r²SCAN predicts that an O atom (bonded to 2 In, 1 Ga and 1 Zn at 1.93 to 2.24 Å) in melt-quenched amorphous InGaZnO₄ (quench rate 3 K/ps) (quenched structure 5, no defects) (remark: such values missed their lab check; a learned potential made the glass; the sign means little, as η is near 1) has a ¹⁷O NMR quadrupolar coupling parameter C_Q of -1.95 MHz and a quadrupole asymmetry parameter η of 0.96.
r²SCAN gives an O atom (bonded to 1 In, 1 Ga and 1 Zn at 1.82 to 2.09 Å) in amorphous oxide with a metal composition of In:Ga:Zn = 1:3:6 (quenched structure 4, no defects) (remark: such values missed their lab check; a learned potential made the glass) a ¹⁷O NMR quadrupolar coupling parameter C_Q of 4.86 MHz and a quadrupole asymmetry parameter η of 0.48.
HSE06 on r²SCAN geometries gives an O atom (bonded to 1 In and 3 Zn; 2.96 Å from the defect) at interstitial H (charge -1; as a hydroxyl; nearest metals Ga at 2.4 Å, Zn at 2.5 Å, Zn at 2.5 Å, In at 2.6 Å and Ga at 2.8 Å) in amorphous oxide with a metal composition of In:Ga:Zn = 1:2:1 (remark: such values missed their lab check; a learned potential made the glass; metals trap two of the electrons, and in HSE06 such forms are almost never as stable as charge +1) a ¹⁷O NMR quadrupolar coupling parameter C_Q of 1.03 MHz.
LAK on r²SCAN geometries predicts that an O atom (bonded to 3 Ga; 3.13 Å from the defect) at an O vacancy (charge +2; the missing O was bonded to 3 Ga; nearest metals Ga at 2.0 Å, Ga at 2.1 Å, Ga at 2.2 Å, Ga at 2.9 Å and Ga at 3.5 Å) in amorphous oxide with a metal composition of In:Ga:Zn = 1:4:1 (remark: such values missed their lab check; a learned potential made the glass; includes a lasting rearrangement of the glass) has a ¹⁷O NMR quadrupolar coupling parameter C_Q of 3.26 MHz.
HSE06 on r²SCAN geometries predicts that an O atom (bonded to 3 In and 1 Zn; 3.65 Å from the defect) at an O vacancy holding one H (charge -1; as H on metal; the missing O was bonded to 4 In; nearest metals In at 1.9 Å, In at 2.1 Å, In at 2.3 Å, In at 2.6 Å and Zn at 3.1 Å) in non-crystalline In-Zn oxide of metal composition In:Zn = 1:1 (remark: such values missed their lab check; a learned potential made the glass; it may ionize in a larger cell; metals trap two of the electrons, and in HSE06 such forms are almost never as stable as charge +1) has a ¹⁷O NMR quadrupolar coupling parameter C_Q of 3.66 MHz.
r²SCAN gives an O atom (neighbours Zn at 1.93 Å (which has 4 O), In at 2.08 Å (5 O), In at 2.17 Å (6 O); 3.85 Å from the defect) at an O vacancy holding two H (charge 0; as two H on metals; the missing O was bonded to 3 In and 1 Zn; nearest metals In at 2.1 Å, Zn at 2.3 Å, In at 2.5 Å, In at 2.6 Å and Zn at 3.4 Å) in amorphous oxide with a metal composition of In:Ga:Zn = 1:1:2 (remark: such values missed their lab check; a learned potential made the glass; includes a lasting rearrangement of the glass) a ¹⁷O NMR quadrupolar coupling parameter C_Q of 4.29 MHz and a quadrupole asymmetry parameter η of 0.49.
HSE06 on r²SCAN geometries predicts that an O atom (bonded to 1 Ga and 3 Zn; 2.89 Å from the defect) at an O vacancy holding one H (charge +1; as H on metal; the missing O was bonded to 1 In and 2 Zn; nearest metals Zn at 2.0 Å, Zn at 2.2 Å, In at 2.5 Å, Zn at 3.0 Å and In at 3.1 Å) in amorphous In-Ga-Zn oxide (In:Ga:Zn = 2:1:3) (remark: such values missed their lab check; a learned potential made the glass) has a ¹⁷O NMR quadrupolar coupling parameter C_Q of -3.54 MHz.
r²SCAN gives an O atom (bonded to 1 Ga and 2 Zn; 3.97 Å from the defect) at interstitial H (charge -1; as a hydroxyl; nearest metals Ga at 2.5 Å, Zn at 2.5 Å, Ga at 2.6 Å, In at 3.0 Å and Zn at 3.4 Å) in amorphous In-Ga-Zn oxide (In:Ga:Zn = 1:3:2) (remark: such values missed their lab check; a learned potential made the glass; metals trap two of the electrons, and in HSE06 such forms are almost never as stable as charge +1) a ¹⁷O NMR quadrupolar coupling parameter C_Q of 5.38 MHz and a quadrupole asymmetry parameter η of 0.37.
r²SCAN with semicore states predicts that an O atom (bonded to 2 In and 2 Zn at 1.99 to 2.23 Å) (the lower in coupling of 2 such) in amorphous In-Zn oxide (In:Zn = 1:2) (defect-free, quenched sample 1) (remark: such values missed their lab check; a learned potential made the glass) has a ¹⁷O NMR quadrupolar coupling parameter C_Q of -1.94 MHz.
r²SCAN predicts that an O atom (bonded to 1 In and 2 Ga; 2.89 Å from the defect) at an O vacancy (charge +2; the missing O was bonded to 3 In and 1 Zn; nearest metals In at 2.2 Å, In at 2.2 Å, In at 2.4 Å, Zn at 2.9 Å and In at 3.6 Å) in amorphous oxide with a metal composition of In:Ga:Zn = 2:1:1 (remark: such values missed their lab check; a learned potential made the glass; includes a lasting rearrangement of the glass) has a ¹⁷O NMR quadrupolar coupling parameter C_Q of 4.78 MHz and a quadrupole asymmetry parameter η of 0.15.